DFT results

KPb₂NpBr₈ (P2/m) / r2SCAN+U / magnetization M 0.33 μ_B/atom
NbVO4 (I41md) / r2SCAN+U / magnetization M 0.33 μ_B/atom
ScCr₂C₂ (Fddd) / r2SCAN / magnetization M 0.00 μ_B/atom
InTa₄Te₆Se₂ (Imm2) / r2SCAN+rVV10 / magnetization M 0.08 μ_B/atom
Sc₈NiIn₃ (P6₃mc) / r2SCAN / magnetization M 0.00 μ_B/atom
gaudefroyite (Ca₄Mn₃O₃(BO₃)₃(CO₃)) / r2SCAN+U / magnetization M 0.46 μ_B/atom
K₂CrF₅ (C2/c) / r2SCAN+U / magnetization M 0.00 μ_B/atom
GdYO₂Se (P3m1) / r2SCAN / magnetization M 0.00 μ_B/atom
KMnPaSe₄ (P2₁/m) / r2SCAN+rVV10 / magnetization M 0.00 μ_B/atom
AgCu₂TeO₆ (C2/c) / r2SCAN+U / magnetization M 0.00 μ_B/atom
MnAuAsO (P4/nmm) / r2SCAN / magnetization M 0.00 μ_B/atom
TiVCl₆ (P3̄1m) / r2SCAN+U+rVV10 / magnetization M 0.00 μ_B/atom
V2MnCoIr2Al2 (P-4m2) / r2SCAN / magnetization M 0.05 μ_B/atom
HfCoCuGa (F-43m) / r2SCAN / magnetization M 0.00 μ_B/atom
VPd₂Pt₃ (P2₁/m) / r2SCAN / magnetization M 0.00 μ_B/atom
Ba₂CoUO₆ (Fm3̄m) / r2SCAN+U / magnetization M 0.00 μ_B/atom